DFT results

| formula | symmetry | case | theory | lattice thermal conductivity (kL) [W/mK] | lattice contribution to thermal conductivity in the isotopically pure limit [W/mK] | lattice thermal conductivity of a polycrystal with 100 nm grains [W/mK] | lattice component of thermal diffusivity [mm²/s] | CV per unit volume [MJ/(m³ K)] | heat-capacity-weighted anharmonic phonon linewidth as a percentage of frequency |
|---|---|---|---|---|---|---|---|---|---|
| Er2SiO5 | P21/c | at 600 K | DFT-r2SCAN | 1.7 | 1.7 | 1.6 | 0.56 | 3.08 | 4.9 |
| InAsSe | Pnma | at 300 K | r2SCAN+rVV10 | 5.3 | 5.4 | 3.2 | 3.6 | 1.48 | 1.4 |